First-principles data

When substitutional Nb on the Mo site in amorphous MoN (averaged over sites) is calculated with PBEsol on r2SCAN geometries (remark: not checked against measurements; a learned potential made the glass; only 2 sites gave a value; sites were chosen for an easy hop of the host's atom), the binding energy with an adjacent molybdenum vacancy, positive when binding is favorable is 0.17 eV and the vacancy-hop activation energy relative to Mo self-diffusion (migration barrier difference minus binding energy) is -0.49 eV. We ran DFT (LDA) on layered hexagonal (held flat) Zn0.67Mg0.33O with Zr on 4.17% of the cation sites and compensating vacancies on 4.17% of the cation sites (stress-free, one quasi-random Zn28Mg16Zr2O48 cell) (remark: not checked against measurements) and found that its a is 3.415 Å and its lattice constant c is 4.335 Å. We ran PBEsol at r2SCAN's lattice on O_{P} in indium phosphide (InP) (tetrahedral Td center with net charge 0) (remark: may depend on the cell's size and k-points) and found that its ⟨d(O–In)⟩ over 4 In neighbors of the defect O is 2.322 Å. When Pt on Ga's site in wurtzite GaN (space group P63mc) (charge -1, 2 unpaired electrons) is calculated with PBEsol (partly with r2SCAN force constants) + T-matrix (remark: not checked against measurements; the defect's scattering is probably a little low; a charged defect's resonance can depend on the cell's size; leaves out scattering by the defect's spin or reorientation), the lowest resonance frequency in phonon scattering from the phase shifts, including broad resonances is 1.3 THz. We ran DFT-r2SCAN on the B_{Ga}–O_{As} pair in gallium arsenide (GaAs) (charge +1, Cs symmetry, local vibrational mode: the highest of 4, mainly a stretch of O-B) (remark: the structure may be metastable in r2SCAN) and found that its proportion of the vibrational mode's kinetic energy localised on the boron of the defect is 0.61, its proportion of the vibrational mode's kinetic energy localised on the oxygen of the defect is 0.39 and its vibration angle of the defect's B atom from a ⟨111⟩ direction is 1 degrees. When the reaction 1/2 O2(g) → O(surface) on O/H:Ge(100)-(2×1) (one H on every dimer atom, 3.1 O nm⁻²) (1.28 nm² surface cell) is calculated with HSE06//r2SCAN+rVV10 (remark: r2SCAN+rVV10 missed its lab check on metals; a rebuilt layer, which a real surface needn't reach), the cumulative average reaction energy up to this coverage, starting from zero is -2.57 eV and the mean energy of reaction for raising the coverage from 1.6 per nm² to this value is -2.65 eV. We ran ωB97X-D3(BJ) on gas-phase abstraction from IrCl(CO)3 by CH3 to form Ir(CO)3 and CH3Cl and found that its length of the reacting Ir–Cl bond in the first reactant is 2.33 Å, its Ir-Cl Mayer BO (reacting bond, reactant 1) is 0.75 and its Hirshfeld charge of Ir in the first reactant is 0.00 e. We ran r2SCAN + T-matrix and Boltzmann transport on Ca on C's site in C (space group Fd-3m) (neutral, 1e20 defects/cm³) (remark: this method missed its lab check; rough, as its electronic state depends on the k-points; sensitive to a small gap between the defect's levels) and found that its decrease in the lattice contribution to the thermal conductivity at 300 K is 79 % and its added lattice thermal resistivity Δ(1/κL) at 300 K is 1.6 m K/kW. When O-vacancy defect near the interface of an amorphous La2O3 film on amorphous HfO2 (0.5 Å into the amorphous La2O3 from interface 1, total charge +2, reaction: among the atoms of H in the O vacancy + H on a nearby anion, a step that breaks La-O, La-O, La-O, La-O, La-H, Hf-O, Hf-H and O-H and forms La-H, La-O, La-O, La-O, La-H, La-H, O-H, Hf-O and Hf-H) is calculated with r2SCAN + transition-state theory with a kT/h prefactor (remark: one path at one site in one model; a more direct path may be much lower; may include a change elsewhere in the stack; the reactants have a lower arrangement; not checked against measurements), the log10(k_forward [s⁻¹]), ZPE included, at 125 °C is 3.3 and the log10(k_forward [s⁻¹]), ZPE included, at 400 °C is 7.5. We ran r2SCAN+rVV10 on H interstitial inside the layer of free-standing monolayer 1T-PtS2 (remark: the same atoms are lower as another defect; not checked against measurements) and found that its binding energy of the free neutral atom to the sheet (positive if bound) is -0.56 eV. We ran DFT-r2SCAN on Re at the Cu/TaN coincidence phase boundary, (111) plane of Cu against the N-terminated (0001) plane of WC-type TaN (solute on an Cu site 2.9 Å from the interface, one per 0.66 nm², 4:3 cell match, 30° rotation, TaN strain -0.6% and -0.6%) (remark: not checked against measurements; an idealized interface, with no sites tried inside the TaN) and found that its solute binding energy relative to a substitutional site in bulk Cu, negative if bound is 0.08 eV. When the band of the Hf-S stretch of SH bonded to Hf (mixed with the torsion of SH bonded to Hf; one mode per cell) at the reacting site after the step O-HfI3* + H2S → O-HfI2(SH)* + HI (earlier: HfI4 binds at O-H and loses I as HI) on alpha-cristobalite SiO2 (101) surface carrying 4.9 × 10¹⁴ single silanols/cm² (cell area 1.6 nm²) is calculated with DFT-PBEsol (remark: the product may have lower forms), the mean bond distance of the stretching bonds is 2.459 Å. When Pd_{Zr} in monoclinic zirconium dioxide (charge -3, spin 1/2, about C1 symmetry, nucleus: O with 4 Zr at 2.10 to 2.31 Å, 4.59 Å from the atom with the most spin) is calculated with r2SCAN on HSE06 geometries, the ¹⁷O quadrupole coupling constant is -0.74 MHz and the local spin population from Voronoi analysis is 0.006 electrons. We ran HSE06 at r2SCAN's lattice on the Ca_{Al}–H_{i} pair in aluminum nitride (AlN) (charge +1, C1 symmetry, local vibrational mode: the highest of 3, mainly a stretch of N-H) and found that its harmonic vibrational wavenumber is 3374 cm⁻¹. We ran DFT-PBEsol on diffusion of B along the coincidence interface between Ir(111) and N-terminated TiN(111) (surface cell ratio 16:13, misorientation 13.9°, ε1 = 0.8% and ε2 = 0.8% in TiN) (remark: the same calculation in r2SCAN missed its lab check; an idealized interface) and found that its diffusion barrier of interstitial B along [-101] is 1.34 eV and its diffusion barrier of interstitial B along [1-21] is 1.34 eV. When a cluster of 3 Pd atoms on a single layer of 1T-HfS2 (minimum-energy configuration found, non-reacted with the surface) is calculated with r2SCAN+rVV10 (remark: this method missed its lab check), the per-atom dissociation energy of the supported cluster into isolated adatoms is -0.19 eV and the per-atom atomisation energy of the adsorbed cluster into gas-phase atoms, leaving the clean slab is 3.49 eV. We ran a collision-limit estimate on ωB97M-V//PBE0-D3(BJ) on the gas-phase reaction HfF(OMe)3 → HfF(OMe)2 + OMe (remark: not checked against measurements) and found that its upper-bound log10 k(p→∞) at 200 °C, with k in s⁻¹ is -34.4, its upper-bound log10 k(p→∞) at 300 °C, with k in s⁻¹ is -24.9 and its upper-bound log10 k(p→∞) at 400 °C, with k in s⁻¹ is -18.3. When the gas-phase oxidative addition IrCp + NH3 → IrH(NH2)Cp is calculated with ωB97X-D3(BJ), the N–H distance in the product (broken bond) is 2.33 Å, the N–H Mayer bond order in the product (broken bond) is 0.02, the newly formed Ir–N bond distance in the product is 1.89 Å, the Mayer bond order between the newly bonded Ir and N atoms in the product is 1.22, the newly formed Ir–H bond distance in the product is 1.60 Å and the Mayer bond order between the newly bonded Ir and H atoms in the product is 0.93. When an O atom (neighbours Ga at 1.84 Å (which has 4 O), Ga at 1.95 Å (4 O), Ga at 2.09 Å (4 O); 1.99 Å from the defect) at an O vacancy (charge +2; the missing O was bonded to 3 Ga; nearest metals Ga at 1.7 Å, Ga at 2.4 Å, Ga at 2.7 Å, Ga at 2.9 Å and Ga at 3.2 Å) in amorphous Ga-Zn oxide (Ga:Zn = 5:1) is calculated with HSE06 ΔSCF on r2SCAN geometries (remark: not checked against measurements; a learned potential made the glass; without the cell's charged background, about 0.2 eV higher per unit of positive charge), the oxygen 1s core-level binding energy minus its mean value in the film without defects is 0.56 eV. We ran RPBE on rescaled r2SCAN geometries on an unsupported (11-20) film with a thickness of 0.68 nm, made of ruthenium (Ru) (space group P6_3/mmc, no. 194) (5 atomic planes, ordered array of 5 H adatoms per nm² on the upper surface, at 300 K, current flow in the [1-100] direction) (remark: not checked against measurements; functionals differ widely on its moments) and found that its ballistic electrical conductance per unit width with a rigid -0.2 eV shift of the Fermi level is 5.75 G₀/nm, its ballistic electrical conductance per unit width with a rigid -0.1 eV shift of the Fermi level is 6.37 G₀/nm, its ballistic electrical conductance per unit width with a rigid +0.1 eV shift of the Fermi level is 5.26 G₀/nm and its ballistic electrical conductance per unit width with a rigid +0.2 eV shift of the Fermi level is 5.30 G₀/nm. When Mn_{B} in c-boron nitride (defect charge +2, spin quantum number 1, point symmetry close to -43m (Td)) is calculated with r2SCAN on HSE06 geometries, the total net spin on boron atoms is 0.17 electrons, the total net spin on manganese atoms is 2.02 electrons and the total net spin on nitrogen atoms is -0.20 electrons. When hydrogen at the Σ3 (111) coherent twin boundary with a [1-10] tilt axis in fcc aluminum (interstitial, 7.24 solute atoms/nm²) is calculated with DFT-r2SCAN (remark: the solute's site lies off the boundary plane), the shortest H–Al interatomic distance is 1.80 Å and the expansion normal to the boundary relative to the clean boundary is 0.02 Å. We ran DD-r2SCAN on Cu_{Y} in C-type yttria (at the Y site with 6 O neighbors (average distance 2.28 Å), spin moment 1 μB in the -1 charge state and 0 μB in the -2 charge state) (remark: it has rearranged away from the named sites; such barriers missed their lab check, and real ones can be far lower) and found that its classical electron trapping barrier from configuration-coordinate potential energy curves, defect charge -1 before capture is 0.12 eV and its nonradiative electron capture barrier in the Marcus approximation, charge state -1 before capture is 0.07 eV. We ran binary-encounter-Bethe (BEB) theory on G0W0 levels//ωB97X-D3(BJ) on gaseous Ru(OAc) (name: (acetato)ruthenium) (remark: not checked against measurements) and found that its total ionization cross section at an incident electron energy of 50 eV is 14.7 Å², its total ionization cross section at an incident electron energy of 70 eV is 15.7 Å², its total ionization cross section at an incident electron energy of 100 eV is 15.5 Å², its total ionization cross section at an incident electron energy of 200 eV is 12.7 Å², its total ionization cross section at an incident electron energy of 500 eV is 7.71 Å² and its total ionization cross section at an incident electron energy of 1000 eV is 4.73 Å².